Simulation summary

Formula & Space group & Case & Theory & Remark & Structural energy difference relative to the P63/m form [meV atom⁻¹] \\
\hline
spinel Sn3N4 & Fd-3m, No. 227 & - & DFT (PBEsol) & - & -148.7 \\
β-Ge3N4 & P63/m & started as P63 & r2SCAN+rVV10 & - & 0.00 \\
gamma-Si3N4 & - & - & DFT (r2SCAN) & doubtful: it includes the strain energy of another functional's geometry & 166.8 \\
Sn3As4 & I-43d & - & rev-vdW-DF2 & - & -69.00 \\